{"formula": "N on O's site in amorphous InGaZnO4 of low density (5.24 g/cm³)", "case": "at an O site originally bonded to Ga at 1.81 Å, Ga at 1.85 Å, Zn at 2.01 Å", "xc": "hybrid DFT (HSE06)", "remark": "a learned potential made the glass; not checked against measurements, and a related check on crystals missed; a single hole may be bound too weakly; one site in one model; may include the glass's own relaxation", "Ec − ε(+1/0) [eV]": 1.26, "ε(+1/0) − Ev [eV]": 1.22}